DFT results

We ran hybrid DFT (HSE06) on ZnSb2O6 (zinc antimonate) (space group C2) (in the unit cell of ZnV2O6) (remark: doubtful: the cells may differ in a second way, such as a distortion that only some of them made, so their differences needn't come from the stated change) and found that its energy at which optical absorption first reaches 10 per micrometre is 3.183 eV, its optical reflectance for 589 nm light is 14.55 %, its n at 589 nm is 2.234, its optical constant k at λ = 589 nm is 0.000, its n at 193 nm is 2.066 and its optical constant k at λ = 193 nm is 0.778.
We ran DFT-PBEsol on Cs2PbZn2S4 (space group C2/m) (+1.6% biaxial strain in the (001) plane) and found that its energy at which optical absorption first reaches 10 per micrometre is 2.873 eV, its optical reflectance for 589 nm light is 23.64 %, its n at 589 nm is 2.892, its optical constant k at λ = 589 nm is 0.035, its n at 193 nm is 2.000 and its optical constant k at λ = 193 nm is 1.510.